DFT results

At the RPBE on rescaled r2SCAN geometries level, a freestanding 0.65 nm (0001) film of Os (osmium) [P63/mmc, #194] (3 atomic layers, with 7.7 O atoms/nm² adsorbed in an ordered layer on the top face) (remark: not checked against measurements) shows a surface binding energy per adsorbed O atom with respect to ½ O2 (negative if favourable, not ZPE-corrected) of -2.05 eV.